Computed values

We ran PBEsol on r²SCAN geometries on dissolved V in IrO2 (space group P42/mnm) (rich limits set by the pure elements or spontaneous vacancies, ignoring other compounds) (remark: the same calculation in r2SCAN missed its lab check) and found that its Ir-rich equilibrium activation enthalpy of diffusion via V_Ir, with its most stable site as the zero of energy is 6.92 eV and its equilibrium E_a for Ir-vacancy-assisted diffusion from the ground-state site, O-rich is 4.27 eV.